First-principles data

freestanding (010)-oriented ZrO2 thin film 6 cation layers thick, cut from the ferroelectric orthorhombic Pca2_1 phase, polar axis c, 1×2 cell, bare by HSE06 on r2SCAN+rVV10 geometries (remark: not checked against measurements; it may have no barrier to the lower form; only metastable) -> surface formation energy (mean of both faces) 1.7 J/m2, E_rel (reference: bulk monoclinic P21/c) 534.1 meV per cation, magnitude of the vacuum potential step across the slab 0.75 eV